Computed values

We ran GFN1-xTB (tight binding) on Mo4S5Se3 (P3m1, no. 156) (biaxially strained by -2.4% in the (0001) plane) (remark: doubtful: it relaxed to a cell whose proportions differ from the given one's by over 8%) and found that its mean electron mass is 1.43 electron masses. We ran PBE+D3(BJ) on S3TeW2 (P3m1, no. 156) (uniaxial ε_[1-100] = -3.6%, ε⊥ = 0) (remark: doubtful) and found that its mean electron mass is 0.47 electron masses. When GaInN2 (P3m1, no. 156) (shear strain of +1.2% between the [0001] and [1-100] directions) is calculated with DFT-PBEsol, the mean electron mass is 0.05 electron masses. We ran DFT-PBEsol on Cu2HfSe4Zn (I-4, no. 82) and found that its mean electron mass is 0.52 electron masses. We ran DFT-PBEsol on vacancy-ordered double perovskite Cl6Cs2Te (Fm-3m, no. 225) (uniaxially strained by -1% along [110]) (remark: doubtful) and found that its mean electron mass is 0.61 electron masses. We ran DFT (r2SCAN) on a nanosheet of SSe3W2 (+2% in-plane uniaxial strain perpendicular to the shortest lattice vector) and found that its mean electron mass is 0.31 electron masses. When AlGa2N4Y (I-4, no. 82) (uniaxially strained by +1.6% along [001]) is calculated with DFT (r2SCAN), the mean electron mass is 0.27 electron masses. When AlAs5Ga6P2 (R3m, no. 160) (uniaxial ε_[0001] = +2%, ε⊥ = 0) is calculated with DFT (LDA), the mean electron mass is 0.04 electron masses. When Mg5O6Zn (Cmmm, no. 65) is calculated with PBEsol+D3(BJ), the mean electron mass is 0.32 electron masses. We ran optB88-vdW on glaserite K3NaO8S2 (biaxially strained by +2.4% in the (10-10) plane) and found that its mean electron mass is 0.51 electron masses. We ran DFT-PBEsol on AlBN2 (P3m1, no. 156) (at 20 GPa) and found that its mean electron mass is 0.63 electron masses. When C6Si5Sn (P3m1, no. 156) is calculated with GFN1-xTB (tight binding), the mean electron mass is 0.83 electron masses. When Al5As2P2Sb (Imm2, no. 44) is calculated with DFT (LDA), the mean electron mass is 0.34 electron masses. We ran PBE+D3(BJ) on AlGaSe3 (Cm, no. 8) and found that its mean electron mass is 0.19 electron masses. When LiO3Ta (Pm-3m, no. 221) is calculated with DFT-PBE (remark: doubtful), the mean electron mass is 0.42 electron masses. We ran TASK on TiAsCl (P3m1) and found that its mean electron mass is 2.34 electron masses.